Compound	Symmetry	Theory	D(E) averaged from about 0.2 eV below to about 0.2 eV above EF [states/eV per atom]	Polycrystalline shear modulus in the Voigt-Reuss-Hill approximation [GPa]	Young's modulus (Voigt–Reuss–Hill average) [GPa]	Stiffness matrix element C11 [GPa]	Stiffness matrix element C12 [GPa]	Stiffness matrix element C13 [GPa]
Y2Zr2Ag	I4/mmm	PBEsol	1.176	33.23	86.74	120.8	36.87	62.90